{"compound": "tetragonal TiMo7", "space_group": "P4/mmm, no. 123", "system": "under biaxial strain of -2% in the (001) plane", "method": "EAM (force field)", "lowest optical phonon at the zone centre (negative if imaginary) [cm⁻¹]": 157.7}
{"compound": "tetragonal ZnInAlS4", "space_group": "I-4, no. 82", "method": "r²SCAN", "lowest optical phonon at the zone centre (negative if imaginary) [cm⁻¹]": 94.11, "mean lattice thermal conductivity at 300 K [W/(m K)]": 10.15, "lattice thermal conductivity across the c axis at 300 K [W/(m K)]": 9.797, "mean lattice thermal conductivity at 300 K with a single isotope of each element [W/(m K)]": 10.35}
{"compound": "tau-MnAl", "space_group": "P4/mmm", "system": "-0.5% uniaxial strain along [100]", "method": "r²SCAN", "lowest optical phonon at the zone centre (negative if imaginary) [cm⁻¹]": 277.9}
{"compound": "monoclinic CsRbK2Cd4As4", "space_group": "C2/m, no. 12", "system": "under uniaxial strain of +2.4% in the [001] direction", "method": "MACE-MPA-0 (machine-learned potential)", "lowest optical phonon at the zone centre (negative if imaginary) [cm⁻¹]": 34.98}